Calculated properties

wurtzite aluminum nitride, Be substituting for Al adjacent to Y substituting for Al (Be_Al–Y_Al), charge 0, spin 1/2, about C1 symmetry, nucleus: Al with 4 N at 1.88 to 1.90 Å, 4.37 Å from the atom with the most spin / PBEsol on HSE06 geometries / ²⁷Al quadrupolar coupling constant: -1.55 MHz / integrated spin magnetization in the atom's Voronoi volume: 0.016 electrons